crystal; space group; case; functional; remark; result
triclinic Ca2 Cr3 O8; P-1; -; r2SCAN+SOC; -; "magnetic anisotropy energy density 0.37 MJ/m³; magnetocrystalline anisotropy energy 0.12 meV per magnetic atom; magnetocrystalline anisotropy field μ₀H_A 2.0 T; κ (magnetic hardness) 1.48; theoretical (BH)_max 42 kJ/m³"
2H-MoTe2; P63/mmc; free holes; r2SCAN+SOC; The undoped crystal's own electrons and holes change the coefficient by 10 μV/K or more up to 10¹⁹ per cm³ at 900 K, and the second set's often at heavier doping and lower temperature too. Those values, of which some even have their sign reversed, hang on the gap, and on giving electrons and holes the same relaxation time. r2SCAN usually makes a gap too narrow. HSE06 gives these bands a gap of 1.15 eV; absolute Seebeck coefficient S(T = 900 K) at doping level N = 1e+18 cm⁻³ -31 μV/K
ilmenite-type ZnGeO3; -; vacancy on the zinc sublattice (VZn); r2SCAN with HSE06 band edges; further charges may be stable; "ZPL (e⁻ capture at q = -1) 2.87 eV; lattice relaxation energy for electron capture by the -1 charge state 1.18 eV; avg. phonon energy (e⁻ capture at q = -1) 61 meV; lower bound on the HR factor for electron capture at charge -1 19.4; classical ΔEb for nonradiative electron capture at charge -1 0.61 eV; peak photon energy emitted if electron capture by the -1 charge state is radiative 1.69 eV"
monoclinic Ga2 S2 Se2 Zn1; C2; -; DFT (r2SCAN); -; "Se rms displacement from equilibrium along a, ⟨u_a²⟩^(1/2), at 298 K 0.097 Å; rms vibrational amplitude of Se in the b direction at 298 K 0.097 Å; Se c-axis RMS displacement at 298 K 0.093 Å; S rms displacement from equilibrium along a, ⟨u_a²⟩^(1/2), at 298 K 0.091 Å; rms vibrational amplitude of S in the b direction at 298 K 0.097 Å; S c-axis RMS displacement at 298 K 0.099 Å"
tetragonal Ba5 Bi2 O2; P4/mmm; -; r2SCAN+SOC; The undoped crystal's own electrons and holes change the coefficient by 10 μV/K or more up to 10¹⁸ per cm³ at 300 K, up to 10¹⁹ at 600 K and up to 10¹⁹ at 900 K, and the second set's often at heavier doping and lower temperature too. Those values hang on the gap, and on giving electrons and holes the same relaxation time. r2SCAN usually makes a gap too narrow. HSE06 gives these bands a gap of 0.16 eV; thermopower S (undoped, T = 300 K) 7 μV/K
tetragonal Hf1 Ir2 Sr1 Ta1; I-4m2; Ir-193 Mossbauer data; DFT (r2SCAN); -; "Ir quadrupole splitting -3.75 mm/s; electric field gradient Vzz at Ir -23.9 ×10²¹ V/m²; iridium electric field gradient (EFG) asymmetry parameter 0.34"
rhombohedral Co1 Fe1 N2; R3m; -; r2SCAN+SOC; -; "orbital magnetic moment of iron with spins along the b axis 0.027 μB; mL(Co) with the spin axis along [1 0.50 −0.22] 0.051 μB; mL(Fe) with the spin axis along [1 0.50 −0.22] 0.021 μB"
rhombohedral Se1 Zn1; R3m; -; r2SCAN+SOC; -; undoped Seebeck coefficient at 900 K in the density-of-states scattering model -1001 μV/K
trigonal Fe1 K3 O8 P2; P-3m1; -; r2SCAN+SOC; -; "m_orb(Fe) for M ∥ a 0.014 μB; mL(Fe) with the spin axis along [−0.32 −0.65 1] 0.015 μB"
film of full-Heusler Co2FeGa(100) on matlockite-type PbBrF(001); -; -; r2SCAN+rVV10 with HSE06 band edges; this method failed a lab check: a barrier's change between two metals on one substrate; n-type Schottky barrier 0.12 eV
rhombohedral C1 Cr2 Ir1; R3m; -; DFT (r2SCAN); -; "electric field gradient Vzz at Ir -8.56 ×10²¹ V/m²; iridium electric field gradient (EFG) asymmetry parameter 0.01; Ir quadrupolar coupling magnitude 169 MHz; Ir NQR frequency ν_NQR (highest line) 84.4 MHz"
NiIr; R-3m; -; DFT (r2SCAN); -; "electric field gradient Vzz at Ir 5.61 ×10²¹ V/m²; iridium electric field gradient (EFG) asymmetry parameter 0.00"
AcMg2Pt; Cmcm; -; DFT (r2SCAN); -; "electric field gradient Vzz at Pt 29.1 ×10²¹ V/m²; platinum electric field gradient (EFG) asymmetry parameter 0.71"
rhombohedral Cr3 Cu2 Se8 Ti1; R-3m; -; r2SCAN+SOC; -; "μ_orb of Cr (spins ∥ c) -0.001 μB; m_orb(Cr) for M ∥ a -0.004 μB"
orthorhombic Ba1 Ca1 Ga4 O8; Imm2; gallium-site cobalt (CoGa), optimal growth conditions for forming the defect; r2SCAN with HSE06 band edges; further charges may be stable; "energy of formation for net charge +2 with the electron chemical potential at the VBM -1.52 eV; energy of formation for net charge +1 with the electron chemical potential at the VBM -1.28 eV; energy of formation for net charge -1 with the electron chemical potential at the VBM 4.15 eV; energy of formation for net charge -2 with the electron chemical potential at the VBM 10.00 eV"
monoclinic Au1 Cu2 Zn2; C2/m; -; DFT (r2SCAN); -; "Au quadrupolar coupling magnitude 162 MHz; Au NQR frequency ν_NQR (highest line) 81.5 MHz"